Calculated properties

Calculations on cubic CdTe (cadmium telluride) (F-43m, cubic) (sheared along [100] on (001), cell otherwise free to relax) with r2SCAN yield a true shear stress at a shear strain of 21% of 4.14 GPa, a true shear stress at a shear strain of 24.5% of 4.80 GPa, a true shear stress at a shear strain of 25.8% of 5.00 GPa, a true shear stress at a shear strain of 26.5% of 5.06 GPa, a true shear stress at a shear strain of 26.9% of 5.06 GPa and a true shear stress at a shear strain of 27.4% of 4.93 GPa.
With binary-encounter-Bethe (BEB) theory on G0W0 levels//ωB97X-D3(BJ), we obtain for gaseous MoOCl(OtBu) (name: (tert-butoxo)chlorooxomolybdenum) (remark: not checked against measurements) a peak electron-impact TICS of 22.7 Å² and an incident electron energy at maximum ionization cross section of 78 eV.
With PBEsol on HSE06 geometries, we obtain for Ga on Ge's site next to a vacancy of Ge in diamond-cubic Ge (Fd-3m) (at the measured lattice, charge 0, spin 1/2, about Cs symmetry, nucleus: Ge with 4 Ge at 2.45 to 2.46 Å, 4.15 Å from the atom with the most spin, mean of 2 alike) (remark: sensitive to the k-mesh; rough, as it's sensitive to the k-mesh; the isotropic part lacks core polarization) an isotropic ⁷³Ge hyperfine constant of -9.70 MHz and a ⁷³Ge axial hyperfine parameter b (defined by A∥ = a + 2b) of -1.03 MHz.
With rev-vdW-DF2, we obtain for the band of the bend of OH bonded to Si (mixed with the Si-O stretch of OH bonded to Si; motion of the slab's own bonds; the 3rd highest in wavenumber of 3 such; one mode per cell) at the reacting site after the step O-Ru(C5H5)(CO)2* + H2O → O-Ru(OH)(CO)2* + CpH (earlier: RuCpEt(CO)2 binds at O-H and loses Et as C2H6) on α-cristobalite SiO2(101) with 4.9 single silanols per nm² (1.6 nm² cell) (remark: not checked against measurements; the product may have lower forms) an infrared intensity per cell for polarization perpendicular to the surface of 27 km/mol.
With rev-vdW-DF2, we obtain for an ordered monolayer of the carboxylic acid C5H10O2 (R-COOH → RCOO* + ½ H2, R = butyl) on pristine Nb(110) (Γ = 5.21 molecules nm⁻², 2/cell) (remark: not checked against measurements; a carboxylate has bent over, and binds through its carbon too) a reaction energy per molecule relative to the uncoated surface and gas-phase molecules (negative = favorable) of -3.28 eV and an area-normalized reaction energy with respect to the uncoated substrate and the vapor (negative values favorable) of -17.1 eV/nm².
With RPBE on r2SCAN geometries, we obtain for dissolved Y in W (Im-3m) (remark: the same calculation in r2SCAN missed its lab check on differences between solutes) an equilibrium Ea for diffusion via vacancies, from the ground-state site of 4.55 eV.
Calculations on an O atom (bonded to 3 In and 1 Zn; 2.79 Å from the defect) at interstitial H (charge -1; as a hydroxyl; nearest metals In at 2.6 Å, In at 2.7 Å, In at 2.7 Å, In at 2.7 Å and In at 2.7 Å) in amorphous In-Ga-Zn oxide (In:Ga:Zn = 4:1:1) with r2SCAN (remark: not checked against measurements; a learned potential made the glass; the structure isn't a minimum in HSE06; it may ionize in a larger cell; metals trap two of the electrons, and in HSE06 such forms are almost never as stable as charge +1; without the cell's charged background, about 0.2 eV higher per unit of positive charge; with the core hole its sign may differ) yield an initial-state O 1s core-level binding energy shift relative to the O average in the defect-free film of 0.03 eV and an initial-state O 1s core-level shift (CLS) from the same atom's binding energy in the pristine structure of 0.09 eV.
With r2SCAN+rVV10, we obtain for an unsupported 6-cation-layer Hf0.5Zr0.5O2 (100) slab cleaved from the antipolar Pbca phase (hkl for a 10.0 × 5.2 × 5.1 Å cell, Hf/Zr planes alternating, +1 O (peroxide) per face per 27 Å²) (remark: not checked against measurements) a surface stress f along the 5.06 Å cell axis (f > 0 for tension) of 3.74 N/m, a surface stress f⊥ (perpendicular to the 5.06 Å cell edge, positive for tension) of 4.08 N/m and an unsigned shear surface stress along the cell's 5.06 Å side of 0.01 N/m.